Calculated properties

Compound, Symmetry, Case, Functional, Remark, Result
YRh4Ga2Al, R-3m, "neutral Al-on-Rh antisite (14-fold site), 32-atom cell", HSE, -, D(E) averaged from about 0.4 eV below to about 0.4 eV above EF 0.301 states/eV per atom
CuIr2Zr, P4/mmm, "substitutional Au on the Ir site, with 12.5% gold", vdW-DF-cx, -, D(E) averaged from about 0.4 eV below to about 0.4 eV above EF 0.496 states/eV per atom
Cu2Mg3P4Zn2, P-3m1, "neutral Zn-site vacancy, calculated in a cell of 33 atoms", GGA-PBEsol, -, D(E) averaged from about 0.4 eV below to about 0.4 eV above EF 0.205 states/eV per atom
CCoCuLa2, P4/mmm, -, SOGGA11, -, D(E) averaged from about 0.4 eV below to about 0.4 eV above EF 0.609 states/eV per atom
Cr2HfN4Zr, R3m, -, GGA-PBEsol, -, D(E) averaged from about 0.4 eV below to about 0.4 eV above EF 0.330 states/eV per atom; degree of spin polarisation around EF -8.47 %; largest atomic spin magnetic moment 2.197 Bohr magnetons
GeLa3Pt3, P-1, -, GGA-PBEsol, -, D(E) averaged from about 0.4 eV below to about 0.4 eV above EF 0.744 states/eV per atom
Pt2Se3Te3Ti, P3m1, "substitutional Sb on the Te site (site 1 of 3), 1-in-12 replacement", BEEF-vdW, -, D(E) averaged from about 0.4 eV below to about 0.4 eV above EF 0.470 states/eV per atom; degree of spin polarisation around EF 28.99 %; total spin moment ms of the cell 1.415 Bohr magnetons; largest atomic spin magnetic moment 0.369 Bohr magnetons
C16 Al2Cu, -, "substitutional Sb on the Al site, with 25% antimony", GGA-PBEsol, -, D(E) averaged from about 0.4 eV below to about 0.4 eV above EF 0.318 states/eV per atom
RuPt2Al4, C2/m, -, GGA-PBEsol, -, D(E) averaged from about 0.4 eV below to about 0.4 eV above EF 0.292 states/eV per atom
Fe2NiGa, I4/mmm, "Hg substituting for Ga, 1 in 9", r²SCAN, -, D(E) averaged from about 0.4 eV below to about 0.4 eV above EF 0.730 states/eV per atom; degree of spin polarisation around EF -56.52 %; total spin moment ms of the cell 48.85 Bohr magnetons; largest atomic spin magnetic moment 2.696 Bohr magnetons
Ir3Ru, P4/mmm, "neutral Ir-site vacancy (next to 12 Ir), calculated in a cell of 32 atoms", LDA (VWN), -, D(E) averaged from about 0.4 eV below to about 0.4 eV above EF 0.944 states/eV per atom
C49 HfSi2, -, "substitutional Ga on the Si site (next to 6 Hf and 2 Si), with 12.5% gallium", r2SCAN+D3(BJ), -, D(E) averaged from about 0.4 eV below to about 0.4 eV above EF 0.164 states/eV per atom
F6NbV, Fm-3m, -, r2SCAN-L, not the ground state, D(E) averaged from about 0.4 eV below to about 0.4 eV above EF 0.741 states/eV per atom; degree of spin polarisation around EF -35.00 %; largest atomic spin magnetic moment 2.533 Bohr magnetons
V2CoOs, P4/mmm, -, OFR2, -, D(E) averaged from about 0.4 eV below to about 0.4 eV above EF 0.822 states/eV per atom; degree of spin polarisation around EF 40.91 %; largest atomic spin magnetic moment 1.391 Bohr magnetons
Bi2NiO8Pt, P2/m, "substitutional Sb on the Bi site, 1-in-4 replacement", HSE, -, D(E) averaged from about 0.4 eV below to about 0.4 eV above EF 0.008 states/eV per atom; total spin moment ms of the cell 4 Bohr magnetons; largest atomic spin magnetic moment 1.729 Bohr magnetons
Al2CuO4 spinel, -, -, r²SCAN, -, D(E) averaged from about 0.4 eV below to about 0.4 eV above EF 0.426 states/eV per atom; degree of spin polarisation around EF -97.09 %; largest atomic spin magnetic moment 0.672 Bohr magnetons